Simulation summary

IGZO (InGaZnO4) [No. 10], oxygen divacancy (V_O–V_O), Ga and Zn ordered in rows, charge +1, spin 1/2, on the O site with 3 In and 1 Zn at a mean 2.12 Å and the O site with 3 In and 1 Zn at a mean 2.12 Å, about C2h symmetry, nucleus: O with 1 Zn at 1.98 Å and 3 In at 2.15 to 2.17 Å, 3.91 Å from the atom with the most spin, mean of 4 alike / HSE06 (remark: this charge is never the stable one) / smallest-magnitude principal value of the ¹⁷O hyperfine tensor -7.92 MHz / ¹⁷O A-tensor eigenvalue of intermediate magnitude -8.03 MHz / ¹⁷O HFC principal value Aii (greatest in magnitude) -13.0 MHz / A_iso^core(¹⁷O) 1.12 MHz
amorphous indium-gallium oxide (2:1 In:Ga), O atom (bonded to 1 In and 2 Ga; 3.73 Å from the defect) at interstitial H (charge +1; as a hydroxyl; nearest metals In at 2.3 Å, In at 2.6 Å, In at 2.7 Å, In at 2.7 Å and Ga at 3.0 Å) / r²SCAN (remark: such values missed their lab check; a learned potential made the glass) / ¹⁷O quadrupole coupling constant (C_Q) 5.18 MHz / EFG asymmetry parameter η 0.53
IrAl [Pm-3m], La migration by the vacancy mechanism, on Ir's site, paired with a vacancy of Ir / r²SCAN (remark: not checked against measurements; the ideal crystal is unstable in this method; may not be converged with the cell's size; the host rearranges differently round the pair and the lone vacancy) / solute–vacancy binding energy (positive = attractive) 1.04 eV
gallium adatom on graphene / PBEsol (remark: the same calculation in r2SCAN+rVV10 missed its lab check on metal adatoms) / E_ads (vs. isolated atom, negative = bound) -1.119 eV
SiH3N(CH3)2 on the Si-terminated IrSi(011) surface (axes b < a < c) with a precoverage of 5.1 F per nm², slab area 1.57 × 10⁻¹⁴ cm² per cell / rev-vdW-DF2 (remark: this method missed its lab check on clean surfaces; it may split as it lands; a pose with a barely broken bond is lower; an adsorbed state may be short-lived) / change in E_ads with respect to the pristine surface (positive = less strongly bound) 0.33 eV
InP(110) slab, initially bare, with Br surface coverage of 10.9 atoms per square nanometre, reaction Br(g) → Br(surface), periodic surface cell, 1.47 nm² in area / HSE06//r²SCAN+rVV10 (remark: r2SCAN+rVV10 missed its lab check on metals; a rebuilt layer, which a real surface needn't reach) / mean energy change of the reaction on going from zero to this coverage -2.32 eV
GeCl4/monoclinic ZrO2(-111) adsorption system, bare surface, molecular adsorbate, areal density 0.75 nm⁻² / r²SCAN+rVV10 (remark: at best metastable, as a reacted form is lower in r2SCAN+rVV10) / Bader net charge on the adsorbed molecule or its fragments -0.17 e / vacuum level shift upon adsorption 0.56 eV
ordered Hf0.5Zr0.5O2 [No. 7], scandium-tantalum pair (Sc_Hf–Ta_Hf), polar orthorhombic phase, Hf and Zr in alternate (001) planes, charge -1, spin 1/2, about C1 symmetry, nucleus: O with 1 Ta at 2.05 Å, 1 Zr at 2.13 Å and 1 Hf at 2.15 Å, 2.05 Å from the atom with the most spin / r²SCAN on HSE06 geometries (remark: in a test radical the isotropic part was over 25% off the all-electron value) / isotropic part of the ¹⁷O hyperfine tensor 0.10 MHz / anisotropic part b of the ¹⁷O hyperfine interaction (A∥ = a_iso + 2b) -2.95 MHz
RuAl(110)/Pca2_1-Hf0.5Zr0.5O2(001)/RuAl(110) heterostructure under short-circuit boundary conditions, 8 cation planes thick, ordered alloy, CsCl-type RuAl strained to fit the film, abrupt single-domain model, polarization counted from cubic fluorite, with 1/2 N added for each outermost cation at its top interface, at the top electrode / LDA on r²SCAN+rVV10 geometries (remark: the same calculation in r2SCAN+rVV10 missed its lab check; includes any change in the interface's bonding) / ΔΦB for electrons (P away from electrode − P toward electrode) 0.32 eV
elementary step IrF6* + B* ⟶ IrF5* + BF* on B-precovered Ir(111) at 21.3 B per nm², slab area 1.03 × 10⁻¹⁴ cm² per cell / RPBE//rev-vdW-DF2 (remark: the surface itself rearranges; an adsorbed state may be short-lived; the search may have missed a lower arrangement of the layer; the barrier may be too low, as DFT didn't follow the whole path; only an estimate, as no saddle converged) / ΔE‡ from the separately adsorbed reactants 1.70 eV
2H-aluminum nitride, gallium-vacancy pair (Ga_Al–V_Al), charge -1, spin 1, about C1 symmetry, nucleus: Al with 4 N at 1.86 to 1.89 Å, 3.8 Å from the atom with the most spin, mean of 2 alike / HSE06 / aluminum-27 nuclear quadrupole coupling eQV_zz/h 3.01 MHz / EFG asymmetry parameter η 0.78 / spin-up minus spin-down electron count in the atom's Voronoi cell 0.001 electrons / atomic s spin population ρs (PAW sphere) -0.003 electrons / site-projected net spin of p character (PAW sphere) -0.005 electrons / d-projected spin magnetization within the atom's PAW sphere 0.004 electrons
Dy2O3 [Ia-3], interstitial Ag / DD-RSH-CAM (remark: a lower state may be missing; the carriers may be the host's own; a charge may not be stable; a further charge may be stable; this method missed its lab check) / highest thermodynamically stable charge state 3 e
amorphous HfAl2O5, one N2 molecule, at one cell's bottleneck, in a ring of 3 Al, 2 Hf and 5 O atoms, centred 1.62 Å from the nearest atom of the undisturbed glass, closest contact N to O 2.20 Å, at the transition state / r²SCAN+rVV10 (remark: a learned potential made the glass; bonds of the glass change; for the intact gas, which may also react with the glass) / sum of the net Bader charges of the molecule's atoms -0.27 e / bond length of the molecule 1.131 angstrom / maximum displacement d_max of any glass atom 0.77 angstrom / energy cost of deforming the glass 1.82 eV
gaseous ZrF4(NH3), name: amminetetrafluorozirconium / binary-encounter-Bethe (BEB) theory on G0W0 levels//ωB97X-D3(BJ) (remark: not checked against measurements) / total electron ionization (EI) cross-section maximum 11.6 Å² / electron energy at the peak of the ionisation cross section 106 eV
monoclinic HfO2(001) sandwiched between TaN(001) electrodes, added Cl atom (bonded to 1 Ta at 2.48 Å and 2 Hf at 2.52 to 2.56 Å; 2.2 Å into the monoclinic HfO2(001) from the electrode's outer plane) at Cl on O's site (2.2 Å into the monoclinic HfO2(001) from the electrode's outer plane) in a stack / LAK ΔSCF on r²SCAN geometries (remark: atoms' shifts narrowly missed their lab check; one small model of the interface; the stack has a lower, rebuilt form; the oxide's binding energies are probably too high) / Cl 2p3/2 BE (vs. EF, calibrated to one measured line) 201.12 eV
reaction HfCp(NH)Cl2* → HfCpNCl2* + H* on Hf/N-terminated HfN(100) / RPBE//rev-vdW-DF2 (remark: this method puts whole depositions too far uphill) / reaction energy for separately adsorbed reactants and products 0.34 eV